Simulation summary

formula  space group  theory  calculated offset of the absorption onset above the band gap [eV]  threshold energy for direct absorption of 10 per micrometer [eV]  linear absorption coefficient (direct transitions, 589 nm) [per μm]  ideal solar cell efficiency η (thickness L = 0.5 μm, direct absorption) [%]
Se2 V1  Fmm2  r2SCAN+rVV10 shifted to the HSE06 gap  0.20  1.45  35  19.9
Mn3V(PO4)4  Pm  r2SCAN+U shifted to the HSE06 gap  0.30  2.06  20  19.0